compound & symmetry & functional & result \\
\hline
monoclinic K$_3$Pm$_2$BiSe$_6$ & C2/m, monoclinic & r2SCAN+rVV10 & electron mass (at 6° from the normal to the ab plane) 0.68 m_e; electron mass (along b) 0.91 m_e; electron mass (at 6° from a) 0.93 m_e \\
monoclinic ZnRb$_3$B$_5$O$_{10}$ & P2$_1$/c, no. 14 & r2SCAN & electron mass (along [10−1]) 0.52 m_e; electron mass (at 18° from [101]) 0.56 m_e; electron mass (along b) 0.57 m_e \\
C12H10AgN5O3 & P-1 & r2SCAN+rVV10 & electron mass (at 15° from [101]) 9.9 m_e; electron mass (at 11° from [10−1]) 26 m_e; electron mass (at 7° from the normal to the ac plane) 38 m_e \\
trigonal NaNiIrF$_6$ & P$\bar{3}$1c, trigonal & r2SCAN+U & electron mass (in the ab plane) 3.6 m_e; electron mass (along c) 4.0 m_e \\
taaffeite (Mg$_3$BeAl$_8$O$_{16}$) & - & r2SCAN & electron mass (in the ab plane) 0.41 m_e; electron mass (along c) 0.42 m_e \\
monoclinic Hf$_2$Rh$_2$BiSb & Pm, monoclinic & r2SCAN & electron mass (along b) 1.1 m_e; electron mass (along [10−1]) 1.1 m_e; electron mass (along [101]) 1.2 m_e \\
triclinic C$_{14}$H$_{14}$N$_4$O$_3$ & P$\bar{1}$, triclinic & r2SCAN+rVV10 & electron mass (along a) 8.2 m_e; electron mass (at 8° from b) 23 m_e \\
hexagonal Li$_2$NbVS$_4$ & P$\bar{6}$m2, hexagonal & r2SCAN & electron mass (in the ab plane) 2.0 m_e \\
monoclinic SrY$_2$Si$_2$S$_8$ & Cc, monoclinic & r2SCAN & electron mass (along b) 3.1 m_e; electron mass (at 16° from [10−1]) 4.9 m_e; electron mass (at 10° from [101]) 6.7 m_e \\
triclinic Fe$_2$GeO$_5$ & P$\bar{1}$, triclinic & r2SCAN+U & electron mass (along a) 1.2 m_e \\
RbIF4 & C2/c & r2SCAN & electron mass (at 8° from the normal to the bc plane) 1.4 m_e; electron mass (at 8° from c) 3.3 m_e; electron mass (along b) 4.5 m_e \\
monoclinic CaGeSe$_2$ & P2$_1$/m, monoclinic & r2SCAN+rVV10 & electron mass (along b) 0.24 m_e; electron mass (along a) 0.25 m_e; electron mass (normal to the ab plane) 4.3 m_e \\